DFT results

adsorbate-free Al(111), reaction OH* → O* + H* (ligand's decomposition on a metal; following H2O → OH* + H), 1.10 nm² cell by transition-state theory on r²SCAN+rVV10 (remark: not checked against measurements) => log10 of the rate constant of crossing the barrier in s⁻¹ (100 °C) 3.2, log10 of the rate constant of crossing the barrier in s⁻¹ (200 °C) 5.3, log10 of the rate constant of crossing the barrier in s⁻¹ (300 °C) 6.7, log10 of the rate constant of crossing the barrier in s⁻¹ (400 °C) 7.6
β-Si3N4(0001) with 6.0 NH2 and 6.0 NH per nm², etch step (*N)2(*NH)Si(OH) + HF(g) + H2O(g) → (*N)2SiF(OH)···*NH2 + H2O(g) (HF adding across the Si-N back bond (to *NH), with H2O as the proton's relay), 1.50 nm² cell by transition-state theory on HSE06-D3(BJ)//r²SCAN+rVV10 with a ωB97M-V cluster correction (remark: r2SCAN+rVV10 missed its lab check on barriers; a proton is already shared or passed in the adsorbed state; the products lie above the transition state; this method's largest rise lies between other states) => log10 of the rate constant of crossing the barrier in s⁻¹ (from the adsorbed state, 25 °C) -9.9, log10 of the rate constant of crossing the barrier in s⁻¹ (from the adsorbed state, 250 °C) -0.6
α-cristobalite SiO2(101) with 4.9 single silanols per nm², reaction O-WF5* + AlMe3 → O-WMeF4* + AlMe2F (ligand swap with a co-reactant; following O-H* + WF6 → O-WF5* + HF; the grafted W is bonded to one O of the surface), 1.63 nm² cell by transition-state theory on rev-vdW-DF2//r²SCAN+rVV10 (remark: not checked against measurements; a higher saddle may lie on the way; a lower path may exist) => log10 of the rate constant of crossing the barrier in s⁻¹ (from the adsorbed state, 300 °C) 4.6, log10 of the rate constant of crossing the barrier in s⁻¹ (from the adsorbed state, 400 °C) 5.6
GaN(0001), with three Cl for every four top Ga atoms, ligand transfer Cl* + Hacac → acac* + HCl, which hands acac to a top Ga atom (originally bonded to 3 N and 2 Cl), 1.05 nm² cell by transition-state theory on rev-vdW-DF2//r²SCAN+rVV10 (remark: r2SCAN+rVV10 missed its lab check on barriers; a higher saddle may lie on the way; other bonds change too; the polar slab has an unscreened field) => log10 of the rate constant of crossing the barrier in s⁻¹ (from the adsorbed state, 150 °C) -1.8, log10 of the rate constant of crossing the barrier in s⁻¹ (from the adsorbed state, 250 °C) 0.8, log10 of the rate constant of crossing the barrier in s⁻¹ (from the adsorbed state, 350 °C) 2.6
(110) face of AlAs, otherwise bare, reaction PH2* → PH* + H* (decomposition of an adsorbed fragment; the group's H moves to a surface Al atom that is two bonds from its site, and its P atom bonds to a surface As atom that is three or more bonds from its site) at two bonded surface atoms (Al-PH2 and As-H), 1.36 nm² cell by transition-state theory on rev-vdW-DF2//r²SCAN+rVV10 (remark: r2SCAN+rVV10 missed its lab check on barriers; a lower path may exist) => log10 of the rate constant of crossing the barrier in s⁻¹ (400 °C) 1.6, log10 of the rate constant of crossing the barrier in s⁻¹ (550 °C) 3.5, log10 of the rate constant of crossing the barrier in s⁻¹ (700 °C) 4.8
hydroxylated bixbyite Y2O3(111), with 3.1 bridging OH per nm², reaction O-H* + YCp3 → O-Y(C5H5)2* + CpH (first ligand exchange), 1.94 nm² cell by transition-state theory on ωB97M-V//r²SCAN+rVV10 (remark: r2SCAN+rVV10 missed its lab check on barriers; a higher saddle may lie on the way) => log10 of the rate constant of crossing the barrier in s⁻¹ (from the adsorbed state, 100 °C) 0.8, log10 of the rate constant of crossing the barrier in s⁻¹ (from the adsorbed state, 200 °C) 3.4, log10 of the rate constant of crossing the barrier in s⁻¹ (from the adsorbed state, 300 °C) 5.1, log10 of the rate constant of crossing the barrier in s⁻¹ (from the adsorbed state, 400 °C) 6.3
clean InP(110) surface, etch step Br2(g) → Br (on 1 In) + Br (on 1 P) (Br2 breaking its Br-Br bond), 1.47 nm² cell by transition-state theory on r²SCAN+rVV10 (remark: not checked against measurements; the saddle may be that of another motion) => log10 of the rate constant of crossing the barrier in s⁻¹ (from the adsorbed state, 25 °C) 10.7, log10 of the rate constant of crossing the barrier in s⁻¹ (from the adsorbed state, 250 °C) 11.4, log10 of the rate constant of crossing the barrier in s⁻¹ (from the adsorbed state, 600 °C) 11.7
Si0.5Ge0.5(100)-(2×1), with one Cl on each dimer atom, etch step (*Si)GeCl3 + Cl(g) → *Si• + GeCl4(g) (Cl• breaking the last Ge-Si back bond, from the Ge side; once the site has reacted with 2 Cl2), at a site where one Ge atom starts bonded to Cl at 2.17, Cl at 2.18, Cl at 2.19, Si at 2.53 Å, 1.22 nm² cell by transition-state theory on r²SCAN+rVV10 (remark: this method missed its lab check on barriers; a lower path may exist; includes the strain of a crowded layer; one random arrangement of the alloy; semilocal DFT tends to lower or remove radicals' barriers) => log10 of the rate constant of crossing the barrier in s⁻¹ (from the adsorbed state, 25 °C) 5.1, log10 of the rate constant of crossing the barrier in s⁻¹ (from the adsorbed state, 250 °C) 8.2, log10 of the rate constant of crossing the barrier in s⁻¹ (from the adsorbed state, 600 °C) 9.9
hydroxylated (-111) surface of monoclinic HfO2, bearing 2.3 terminal and 2.3 bridging OH groups per square nanometre, reaction O-H* + Mn(iPr-amd)2 → O-Mn(iPr-amd)* + HiPr-amd (first ligand exchange; iPr-amd = N,N'-diisopropylacetamidinato), 1.31 nm² cell by transition-state theory on HSE06-D3(BJ)//r²SCAN+rVV10 (remark: r2SCAN+rVV10 missed its lab check on barriers; a barrierless path may exist; crowded by its periodic images; the products lie above the transition state) => log10 of the rate constant of crossing the barrier in s⁻¹ (from the adsorbed state, 100 °C) 8.8, log10 of the rate constant of crossing the barrier in s⁻¹ (from the adsorbed state, 200 °C) 9.7, log10 of the rate constant of crossing the barrier in s⁻¹ (from the adsorbed state, 300 °C) 10.2, log10 of the rate constant of crossing the barrier in s⁻¹ (from the adsorbed state, 400 °C) 10.6
Si(100)-(2×1), with one H on each dimer atom, reaction Si-H* + PO(OMe)3 → Si-PO(OMe)2* + MeOH (ligand exchange on a hydrogen-ended surface), 1.18 nm² cell by transition-state theory on HSE06-D3(BJ)//r²SCAN+rVV10 with a ωB97M-V cluster correction (remark: not checked against measurements) => log10 of the rate constant of crossing the barrier in s⁻¹ (from the adsorbed state, 100 °C) -28.4, log10 of the rate constant of crossing the barrier in s⁻¹ (from the adsorbed state, 200 °C) -19.7, log10 of the rate constant of crossing the barrier in s⁻¹ (from the adsorbed state, 300 °C) -14.0, log10 of the rate constant of crossing the barrier in s⁻¹ (from the adsorbed state, 400 °C) -10.1
InAs (111)B (clean, 2x2 reconstruction), reaction AsH2C(CH3)3(g) → AsHC(CH3)3* + H* (dissociative adsorption) at two atoms of one trimer (bare As and bare As), 1.92 nm² cell by transition-state theory on ωB97M-V//r²SCAN+rVV10 (remark: r2SCAN+rVV10 missed its lab check on barriers) => log10 of the rate constant of crossing the barrier in s⁻¹ (from the adsorbed state, 400 °C) -4.6, log10 of the rate constant of crossing the barrier in s⁻¹ (from the adsorbed state, 550 °C) -1.4, log10 of the rate constant of crossing the barrier in s⁻¹ (from the adsorbed state, 700 °C) 0.8
H-covered InN(000-1) surface, reaction AlCH3(g) + H* → AlH(CH3)* (insertion in a surface bond) at a surface N atom, H on three top atoms in four, 1.30 nm² cell by transition-state theory on r²SCAN+rVV10 (remark: not checked against measurements) => log10 of the rate constant of crossing the barrier in s⁻¹ (from the adsorbed state, 400 °C) -0.4, log10 of the rate constant of crossing the barrier in s⁻¹ (from the adsorbed state, 550 °C) 1.9, log10 of the rate constant of crossing the barrier in s⁻¹ (from the adsorbed state, 700 °C) 3.5
otherwise clean GaP(001)-2×4 with mixed dimers, reaction AsH2C(CH3)3(g) + Cl* → AsHC(CH3)3* + HCl(g) (exchange with a surface group; the molecule's H atom bonds to the surface group's Cl atom, and the rest of the molecule stays on the surface) at a surface Ga atom, a neighbouring P bears H, 2.36 nm² cell by transition-state theory on r²SCAN+rVV10 (remark: not checked against measurements; the barrier may be largely the molecule's release from another site; the products lie above the transition state) => log10 of the rate constant of crossing the barrier in s⁻¹ (from the adsorbed state, 400 °C) 4.7, log10 of the rate constant of crossing the barrier in s⁻¹ (from the adsorbed state, 550 °C) 6.1, log10 of the rate constant of crossing the barrier in s⁻¹ (from the adsorbed state, 700 °C) 7.1
bare α-Al2O3(0001), reaction WCl5 → WCl4* + Cl* (dissociative adsorption), 1.37 nm² cell by transition-state theory on HSE06-D3(BJ)//r²SCAN+rVV10 (remark: r2SCAN+rVV10 missed its lab check on barriers) => log10 of the rate constant of crossing the barrier in s⁻¹ (from the adsorbed state, 100 °C) 10.7, log10 of the rate constant of crossing the barrier in s⁻¹ (from the adsorbed state, 200 °C) 11.0, log10 of the rate constant of crossing the barrier in s⁻¹ (from the adsorbed state, 300 °C) 11.3, log10 of the rate constant of crossing the barrier in s⁻¹ (from the adsorbed state, 400 °C) 11.4
Ge(100)-(2×1), with one H on each dimer atom, etch step (*Ge)GeF3 → *GeF + GeF2(g) (GeF2 leaving; once the site has reacted with 2 HF), 1.28 nm² cell by transition-state theory on rev-vdW-DF2//r²SCAN+rVV10 (remark: r2SCAN+rVV10 missed its lab check on barriers; the products lie above the transition state) => log10 of the rate constant of crossing the barrier in s⁻¹ (25 °C) 1.0, log10 of the rate constant of crossing the barrier in s⁻¹ (250 °C) 6.4, log10 of the rate constant of crossing the barrier in s⁻¹ (600 °C) 9.2
Ti(0001) with 3.4 I per nm² on its terrace, etch step *TiI2 + *I → TiI3(g) (the Ti is an adatom, and takes I from the terrace), 1.19 nm² cell by transition-state theory on RPBE//r²SCAN+rVV10 (remark: not checked against measurements; its electronic state is in doubt; r2SCAN+rVV10's magnetism here may be an artefact; the products lie above the transition state; the saddle may be that of another motion) => log10 of the rate constant of crossing the barrier in s⁻¹ (25 °C) 6.7, log10 of the rate constant of crossing the barrier in s⁻¹ (250 °C) 9.1, log10 of the rate constant of crossing the barrier in s⁻¹ (600 °C) 10.4
fluorinated β-phase Ga2O3(010) with 11.6 F per square nanometre, ligand transfer F* + B(CH3)3 → CH3* + BF(CH3)2, which hands CH3 to a top Ga atom (originally bonded to 3 F and 2 O), 1.37 nm² cell by transition-state theory on HSE06-D3(BJ)//r²SCAN+rVV10 (remark: r2SCAN+rVV10 missed its lab check on barriers; the surface is metastable, as it has a lower form) => log10 of the rate constant of crossing the barrier in s⁻¹ (from the adsorbed state, 150 °C) 8.8, log10 of the rate constant of crossing the barrier in s⁻¹ (from the adsorbed state, 250 °C) 9.5, log10 of the rate constant of crossing the barrier in s⁻¹ (from the adsorbed state, 350 °C) 10.0
otherwise uncovered (110) surface of GaAs, reaction Cl* + H* → HCl(g) (recombinative desorption) at two bonded surface atoms (Ga-Cl and As-H), 1.35 nm² cell by transition-state theory on rev-vdW-DF2//r²SCAN+rVV10 (remark: r2SCAN+rVV10 missed its lab check on barriers) => log10 of the rate constant of crossing the barrier in s⁻¹ (400 °C) 4.1, log10 of the rate constant of crossing the barrier in s⁻¹ (550 °C) 5.7, log10 of the rate constant of crossing the barrier in s⁻¹ (700 °C) 6.9
NH2/H-terminated AlN(10-10) (one NH2 per surface Al, one H per surface N), reaction N-H* + ZrCl4 → N-ZrCl3* + HCl (first ligand exchange), 0.93 nm² cell by transition-state theory on HSE06-D3(BJ)//r²SCAN+rVV10 (remark: r2SCAN+rVV10 missed its lab check on barriers; other bonds change too; the products lie above the transition state) => log10 of the rate constant of crossing the barrier in s⁻¹ (from an intermediate, 100 °C) 5.5, log10 of the rate constant of crossing the barrier in s⁻¹ (from an intermediate, 200 °C) 7.0, log10 of the rate constant of crossing the barrier in s⁻¹ (from an intermediate, 300 °C) 7.9, log10 of the rate constant of crossing the barrier in s⁻¹ (from an intermediate, 400 °C) 8.6
otherwise uncovered (110) surface of InSb, reaction AsH2C(CH3)3(g) + CH3* → AsHC(CH3)3* + CH4(g) (exchange with a surface group; the molecule's H atom bonds to the surface group's C atom, and the rest of the molecule stays on the surface) at a surface In atom, a neighbouring Sb bears H, 1.80 nm² cell by transition-state theory on r²SCAN+rVV10 (remark: not checked against measurements) => log10 of the rate constant of crossing the barrier in s⁻¹ (from the adsorbed state, 300 °C) 3.3, log10 of the rate constant of crossing the barrier in s⁻¹ (from the adsorbed state, 400 °C) 4.7, log10 of the rate constant of crossing the barrier in s⁻¹ (from the adsorbed state, 500 °C) 5.7
ZnF2(110) with a single extra ZnF2 formula unit, ligand transfer F* + SiCl4 → Cl* + SiFCl3, which hands Cl to the added Zn atom (originally bonded to 5 F), 1.65 nm² cell by transition-state theory on ωB97M-V//r²SCAN+rVV10 (remark: r2SCAN+rVV10 missed its lab check on barriers; a barrierless path may exist; the products lie above the transition state) => log10 of the rate constant of crossing the barrier in s⁻¹ (from the adsorbed state, 150 °C) 10.6, log10 of the rate constant of crossing the barrier in s⁻¹ (from the adsorbed state, 250 °C) 10.8, log10 of the rate constant of crossing the barrier in s⁻¹ (from the adsorbed state, 350 °C) 11.0
monoclinic ZrO2(-111) hydroxylated to 4.5 bridging OH/nm², reaction O-H* + (O)2Zr(NEtMe)2* → (O)3Zr(NEtMe)* + HNEtMe (later ligand exchange; following O-H* + Zr(NEtMe)4 → O-Zr(NEtMe)3* + HNEtMe and then O-H* + O-Zr(NEtMe)3* → (O)2Zr(NEtMe)2* + HNEtMe; the grafted Zr is bonded to four O of the surface), 1.33 nm² cell by transition-state theory on rev-vdW-DF2//r²SCAN+rVV10 (remark: r2SCAN+rVV10 missed its lab check on barriers; may be largely strain; the products lie above the transition state) => log10 of the rate constant of crossing the barrier in s⁻¹ (from an intermediate, 100 °C) 5.2, log10 of the rate constant of crossing the barrier in s⁻¹ (from an intermediate, 200 °C) 6.7, log10 of the rate constant of crossing the barrier in s⁻¹ (from an intermediate, 300 °C) 7.7, log10 of the rate constant of crossing the barrier in s⁻¹ (from an intermediate, 400 °C) 8.4
4H-SiC(0001):OH, one OH group per outermost Si, reaction O-H* + TiCl4 → O-TiCl3* + HCl (first ligand exchange), 0.98 nm² cell by transition-state theory on r²SCAN+rVV10 (remark: this method missed its lab check on barriers; a higher saddle may lie on the way; on the hexagonally stacked one of this polytype's two terraces) => log10 of the rate constant of crossing the barrier in s⁻¹ (from the adsorbed state, 300 °C) 4.6, log10 of the rate constant of crossing the barrier in s⁻¹ (from the adsorbed state, 400 °C) 5.5
Ge(001)-(2×1):Cl, reaction SiH2(g) + Cl* → SiH2Cl* (insertion in a surface bond) at a surface Sn atom next to Ge, 2.56 nm² cell by transition-state theory on HSE06-D3(BJ)//r²SCAN+rVV10 (remark: not checked against measurements; a lower path may exist) => log10 of the rate constant of crossing the barrier in s⁻¹ (from the adsorbed state, 300 °C) 10.7, log10 of the rate constant of crossing the barrier in s⁻¹ (from the adsorbed state, 400 °C) 10.9, log10 of the rate constant of crossing the barrier in s⁻¹ (from the adsorbed state, 500 °C) 11.1